DFT results

Task: estimate the DFT-HSE06 result for Mg2CoNb2O8 in C2/c.
Answer: computed E_g^dir 3.96 eV and computed band gap with SOC 3.85 eV

Task: estimate the DFT-HSE06 result for AgCuGeSe3 in Cc.
Answer: computed E_g^dir 0.57 eV, volumetric mass density 5.59 g/cc and E_compound − E_competing phases 10 meV atom⁻¹

Q: What does DFT-HSE06 give for Ba2VBr6 in P21/c?
A: The computed E_g^dir is 4.26 eV.

Task: estimate the DFT-HSE06 result for Th2N2Se in P-3m1.
Answer: computed E_g^dir 2.45 eV